Computed values

With r2SCAN+rVV10, we obtain for double perovskite Rb2AgSbCl6 a heat of formation of -1.52 eV per atom.
Calculations on Al1 Mn2 Te4 in I-4, #82 with r2SCAN yield a heat of formation of -0.47 eV per atom.
With r2SCAN, we obtain for K1 S4 Si1 Y1 in P21, #4 a heat of formation of -1.65 eV per atom.
Calculations on Mg2Cu in P6222 with r2SCAN yield a heat of formation of -0.10 eV per atom. As measured, Mg2Cu (Fddd) has a formation enthalpy of -6.95 kcal/mol (298 K).
With HSE06, we obtain for monoclinic Na3Sc2(PO4)3 in Cc, #9 a heat of formation of -2.79 eV per atom.
Calculations on Cs2 Gd1 I6 Rb1 in R3, #146 with PBE yield a heat of formation of -1.52 eV per atom.
Calculations on F7 Pb2 Y1 in I4, #79 with r2SCANh yield a heat of formation of -3.37 eV per atom.
With r2SCAN+U, we obtain for KNi2MnCrF12 in Pmm2 a heat of formation of -2.62 eV per atom.
Calculations on Ca1 La1 Ni1 Si2 in C2/m, #12 with r2SCAN yield a heat of formation of -0.65 eV per atom.
With PBE, we obtain for Cs1 Cu1 S1 in Cmcm, #63 a heat of formation of -0.77 eV per atom.
With PBE, we obtain for Hf3N4 (hafnium(IV) nitride) in Cm, #8 a heat of formation of -1.40 eV per atom.
Calculations on Br5 Fe3 O2 in Imm2, #44 with r2SCAN+U+rVV10 yield a heat of formation of -0.87 eV per atom.